1. La5Au2N2 [Ima2, no. 46]: r2SCAN+rVV10 avg. Bader charge (La) 1.50 e, avg. Bader charge (Au) -1.96 e, avg. Bader charge (N) -1.80 e
2. Sc4Sb2AsSe [P2/m, no. 10]: r2SCAN closest Sc–As contact distance 2.75 Å, closest Sc–Se contact distance 2.80 Å, closest Sc–Sb contact distance 2.88 Å
3. BaCa2Y6O12 [P-6]: r2SCAN atomic volume 14.5 Å³ per atom
4. SrAu2SnSe4 [I222]: r2SCAN+rVV10 calculated min. direct gap (incl. SOC) 0.97 eV